Task: estimate the r2SCAN meta-GGA result for Ti8VGe2 (C2/m).
Answer: minimum Ti–Ge interatomic distance 2.60 Å and minimum Ti–V interatomic distance 2.64 Å

Task: estimate the r2SCAN meta-GGA result for Ti₆SiTe₂ (P6̄2m, hexagonal).
Answer: reflectance at 450 nm 46 %, reflectance at 550 nm 56 %, reflectance at 633 nm 58 % and reflectance at 650 nm 58 %

Task: estimate the r2SCAN meta-GGA result for T′-La2PdO4 (I4/mmm).
Answer: interband contribution to ε_2 at 0.5 eV 0.07, interband contribution to ε_2 at 0.75 eV 0.04, interband contribution to ε_2 at 1 eV 0.19, interband contribution to ε_2 at 1.25 eV 0.85, interband contribution to ε_2 at 1.5 eV 2.0 and interband contribution to ε_2 at 2 eV 0.92

Q: What does r2SCAN meta-GGA give for V₄Ni₅Rh₄ (I4/m, tetragonal)?
A: The average QTAIM atomic volume of V is 9.1 Å^3, the average QTAIM atomic volume of Ni is 11.8 Å^3 and the average QTAIM atomic volume of Rh is 16.3 Å^3.

Q: What does r2SCAN meta-GGA give for ZrTi₃Nb₃ (P2₁/m, monoclinic)?
A: The Nb–Nb nearest-neighbor distance is 2.67 Å, the minimum Ti–Nb interatomic distance is 2.70 Å and the minimum Zr–Nb interatomic distance is 2.88 Å.

Q: What does r2SCAN meta-GGA give for TiCoIn (P6̄2m, hexagonal)?
A: The bulk modulus is 131 GPa.

Q: What does r2SCAN meta-GGA give for Na₂NpGeO₆ (P4₂/m, tetragonal)?
A: The theoretical energy gap is 1.69 eV.

Task: estimate the r2SCAN meta-GGA result for Tb₂Mo₃Si₄ (P2₁/c, monoclinic).
Answer: stiffness matrix element C46 3.1 GPa